Simulation summary

Task: estimate the GGA-PBE result for Li2YScMg2Si3 [Pm].
Answer: enthalpy of formation -0.4 eV/atom

Experiment gives YAlO3 (perovskite, Pnma) a formation enthalpy of -1813.4 kJ/mol (298 K).
Q: What does optB86b-vdW give for hexagonal YAlO3 [P6_3/mmc]?
A: The enthalpy of formation is -3.5 eV/atom.

Q: What does HSEsol give for KAu3S2 [R-3m]?
A: The enthalpy of formation is -0.4 eV/atom.

Q: What does DFT-LDA give for EuIrGaSn [Cmc2_1]?
A: The enthalpy of formation is -0.7 eV/atom.

Q: What does rev-vdW-DF2 give for TlSO3F [R-3m]?
A: The enthalpy of formation is -1.4 eV/atom.

Task: estimate the r²SCAN+rVV10 result for Rb3AuPb4 [Pmmn].
Answer: enthalpy of formation -0.3 eV/atom

Q: What does r²SCAN give for SrMn2N2 [P-3m1]?
A: The enthalpy of formation is -0.7 eV/atom.

Q: What does DFT-LDA give for Fe(CN)2 [P-31m]?
A: The enthalpy of formation is 0.3 eV/atom.